The (11-20) surface of RuPt$_2$Au [R-3m, rhombohedral] (4.1 Å film) was studied in PET-OMAD-S (machine-learned potential), where its E$_{surf}$ equals 2.18 J/m^2. Sb replacing Te (site 5 of 5) in Sn$_4$Ge$_2$STe$_5$ [P3m1, trigonal] (1 in 20) was studied in GGA-PBEsol, where its substitutional energy equals 0.52 eV. Within PET-OMat-S+D3(BJ) (machine-learned potential), the neutral Se vacancy (next to 3 Bi) in Ba$_2$Bi$_2$Se$_5$ [P-3m1, trigonal] (36-atom cell, from the pure elements) is found to have an E$_{form}$ of 2.09 eV. Al substituting for Hg (site 2 of 2) in HgZn3Se4 [Cm] (25% Al) was studied in r²SCAN, where its cell parameter a equals 13.57 angstrom, its unit cell dimension b equals 4.065 angstrom, its lattice parameter c equals 14.24 angstrom, its mean dopant-site bond length (CN = 4) equals 2.410 angstrom and its volumetric strain based on volume per atom equals -0.446 %. Within HISS, the (10-10) surface of Cu2Si [P-62m] (21.9 Å film) is found to have an electronic density of states near the Fermi level (within about 0.2 eV) of 0.238 states/eV per atom. Within r²SCAN, the (100) surface of B$_3$N$_2$As [I-4m2, tetragonal] (4.2 Å film) is found to have a work function of 4.77 eV. Within r²SCAN, Al$_3$Ga$_2$P$_5$ [Imm2, orthorhombic] is found to have a ΔE$_f$ of -0.66 eV atom⁻¹. Zr3TiV8N4 [I4mm] was studied in PET-OMat-S (machine-learned potential), where its volume equals 12.9 A^3/atom. ScMnSi [Pnma, orthorhombic] was studied in MACE-MPA-0 (machine-learned potential), where its volume equals 15.7 A^3/atom. The neutral Zn vacancy (next to 2 Rh and 10 Zn) in RhZn$_7$ [Fm-3m, cubic] (32-atom cell, Rh-rich) was studied in MACE-MPA-0 (machine-learned potential), where its E$_{form}$ equals 0.44 eV. Within PBEsol+SOC, Bi replacing Ag in Pd$_2$AgTe$_4$ [Fd-3m, cubic] (1 in 8) (remark: doubtful) is found to have a substitutional energy of 0.51 eV. Within SG4, the (100) surface plane of Cs2HgSnTe4 [I-42m] (thickness t = 13.5 Å) is found to have an E$_{vac}$ − E$_{VBM}$ of 4.95 eV. Within r2SCAN+rVV10, Pb replacing Zr in ZrNb$_2$CN$_2$ [P-3m1, trigonal] (1 in 4) is found to have an electronic density of states near the Fermi level (within about 0.4 eV) of 0.334 states/eV per atom. Within HSE12s, the (11-20) surface of Sr$_2$AgO$_2$Br [R-3m, rhombohedral] (6.0 Å film) is found to have an electron affinity (EA) of 1.62 eV. Within r²SCAN, In$_7$NAs$_6$ [R3m, rhombohedral] is found to have a cell parameter a of 4.218 angstrom and a lattice parameter c of 72.39 angstrom. Within r²SCAN, the (110) surface of V$_2$Ir$_3$Al [P4/mmm, tetragonal] (3.9 Å film) is found to have an electronic density of states near the Fermi level (within about 0.2 eV) of 1.037 states/eV per atom. Within LDA, AgInSn$_3$ [C2/m, monoclinic] (remark: doubtful: it includes the strain energy of another functional's geometry) is found to have a ΔE$_f$ of 0.12 eV atom⁻¹. Within PET-OMat-S (machine-learned potential), Mn2Al3Cd9 [C2] is found to have an arithmetic mean of the Voigt and Reuss shear moduli of 21.84 GPa, an E$_{VRH}$ of 59.20 GPa, a maximum zone-centre phonon frequency ω$_{max}$ of the modelled cell of 324.7 1/cm, a mixing energy relative to MnAl$_6$ and MnCd$_6$ in the Cmcm structure of 107.9 meV per atom, a Poisson's ratio from the Hill-averaged bulk and shear moduli of 0.355 and a polycrystalline longitudinal sound velocity of 3.661 km s⁻¹. Ti$_4$Co$_7$Ge$_6$ [Im-3m, cubic] was studied in optB88-vdW, where its electronic density of states near the Fermi level (within about 0.4 eV) equals 0.796 states/eV per atom. Within r²SCAN, MgTi2C [R3m] is found to have an electronic density of states near the Fermi level (within about 0.2 eV) of 0.637 states/eV per atom and a mean magnitude of the group velocity on the Fermi surface of 3.064 10⁵ m/s. Ir replacing Co in HfFeCoGa [F-43m, cubic] (1 in 8) was studied in vdW-DF-cx, where its electronic density of states near the Fermi level (within about 0.4 eV) equals 0.482 states/eV per atom. Within HSE12s, the (100) surface of Tl2PdHgCl6 [C2/m] (10.3 Å film) is found to have a calculated VBM–CBM gap of 3.28 eV. Cl replacing O (site 1 of 3) in La$_4$Ni$_3$O$_8$ (La438) [Fmmm, orthorhombic] (1 in 16) was studied in GGA-PBEsol, where its electronic density of states near the Fermi level (within about 0.4 eV) equals 0.256 states/eV per atom, its spin polarization P close to the Fermi level equals -20.78 % and its largest single-site spin moment (m$_{max}$) equals 0.414 μB. Within HSE06, Zr replacing Ti in AgMnTiS$_4$ [Imma, orthorhombic] (1 in 4) (remark: doubtful: it relaxed to a cell whose proportions differ from the given one's by over 8%) is found to have a substitutional energy of -0.83 eV.